- Be1 Li1 Na1 S2 (Ima2, #46): DFT-r2SCAN mean nearest-neighbour (NN) distance of lithium for a coordination number of 10 2.912 Å
- Zr4Pd4Li3Ag (Imm2): DFT-r2SCAN mean nearest-neighbour (NN) distance of lithium for a coordination number of 10 2.859 Å